cobalt titanate [#148], double counting: following, kelvin: 600
functional: PBEsol+DMFT at 600 K, paramagnetic
maximum persistent local moment μ_loc (one Cartesian component, paramagnetic DMFT): 2.9 μ_B
largest DMFT instantaneous on-site magnetic moment (z component): 2.88 μ_B

Li2CoCl4 [Cmmm], j: 0.44, double counting: following, kelvin: 600
functional: PBEsol+DMFT at 600 K with J = 0.44 eV, paramagnetic
maximum persistent local moment μ_loc (one Cartesian component, paramagnetic DMFT): 2.9 μ_B
largest DMFT instantaneous on-site magnetic moment (z component): 2.88 μ_B

MnScF6 [#83], double counting: following, kelvin: 600
functional: PBEsol+DMFT at 600 K, paramagnetic
maximum persistent local moment μ_loc (one Cartesian component, paramagnetic DMFT): 3.9 μ_B
largest DMFT instantaneous on-site magnetic moment (z component): 3.95 μ_B

VIBr2 [#2], double counting: following, kelvin: 600
functional: PBEsol+DMFT at 600 K, paramagnetic
maximum persistent local moment μ_loc (one Cartesian component, paramagnetic DMFT): 2.1 μ_B
largest DMFT instantaneous on-site magnetic moment (z component): 2.38 μ_B

Li2Ni3O6 [C2/m], double counting: fixed, kelvin: 600
functional: PBEsol+DMFT at 600 K with a fixed double counting, paramagnetic
maximum persistent local moment μ_loc (one Cartesian component, paramagnetic DMFT): 1.1 μ_B
largest DMFT instantaneous on-site magnetic moment (z component): 1.48 μ_B

Al3CrO6 [R3], double counting: following, kelvin: 1200
functional: PBEsol+DMFT at 1200 K, paramagnetic
maximum persistent local moment μ_loc (one Cartesian component, paramagnetic DMFT): 2.9 μ_B
largest DMFT instantaneous on-site magnetic moment (z component): 3.08 μ_B

Rb2CrVCl6 [#87], double counting: following, kelvin: 600
functional: PBEsol+DMFT at 600 K, paramagnetic
maximum persistent local moment μ_loc (one Cartesian component, paramagnetic DMFT): 3.9 μ_B
largest DMFT instantaneous on-site magnetic moment (z component): 3.97 μ_B

cesium chromium trichloride [#140], double counting: following, kelvin: 600
functional: PBEsol+DMFT at 600 K, paramagnetic
maximum persistent local moment μ_loc (one Cartesian component, paramagnetic DMFT): 3.9 μ_B
largest DMFT instantaneous on-site magnetic moment (z component): 4.00 μ_B

VBr3 [P-1], u: 5.9, double counting: following, kelvin: 600
functional: PBEsol+DMFT at 600 K with U = 5.9 eV, paramagnetic
maximum persistent local moment μ_loc (one Cartesian component, paramagnetic DMFT): 2.1 μ_B
largest DMFT instantaneous on-site magnetic moment (z component): 2.32 μ_B

spinel Ni3O4, double counting: following, kelvin: 600
functional: PBEsol+DMFT at 600 K, paramagnetic
maximum persistent local moment μ_loc (one Cartesian component, paramagnetic DMFT): 3.8 μ_B
largest DMFT instantaneous on-site magnetic moment (z component): 3.81 μ_B

Ca3Cu2O4Cl2 [#139], double counting: following, kelvin: 600
functional: PBEsol+DMFT at 600 K, paramagnetic
maximum persistent local moment μ_loc (one Cartesian component, paramagnetic DMFT): 0.8 μ_B
largest DMFT instantaneous on-site magnetic moment (z component): 0.91 μ_B

Li2CoO3 [#12], double counting: fixed, kelvin: 600
functional: PBEsol+DMFT at 600 K with a fixed double counting, paramagnetic
maximum persistent local moment μ_loc (one Cartesian component, paramagnetic DMFT): 0.9 μ_B
largest DMFT instantaneous on-site magnetic moment (z component): 1.55 μ_B

BaCu2O3 [#65], double counting: following, kelvin: 600
functional: PBEsol+DMFT at 600 K, paramagnetic
maximum persistent local moment μ_loc (one Cartesian component, paramagnetic DMFT): 0.8 μ_B
largest DMFT instantaneous on-site magnetic moment (z component): 0.92 μ_B

LiMnCl3 [#148], double counting: following, kelvin: 600
functional: PBEsol+DMFT at 600 K, paramagnetic
maximum persistent local moment μ_loc (one Cartesian component, paramagnetic DMFT): 4.9 μ_B
largest DMFT instantaneous on-site magnetic moment (z component): 4.87 μ_B

Mn3Ti3O8 [#14], double counting: fixed, kelvin: 600
functional: PBEsol+DMFT at 600 K with a fixed double counting, paramagnetic
maximum persistent local moment μ_loc (one Cartesian component, paramagnetic DMFT): 4.8 μ_B
largest DMFT instantaneous on-site magnetic moment (z component): 4.79 μ_B

La2Cu2O5 [#55], double counting: following, kelvin: 600
functional: PBEsol+DMFT at 600 K, paramagnetic
maximum persistent local moment μ_loc (one Cartesian component, paramagnetic DMFT): 0.8 μ_B
largest DMFT instantaneous on-site magnetic moment (z component): 0.92 μ_B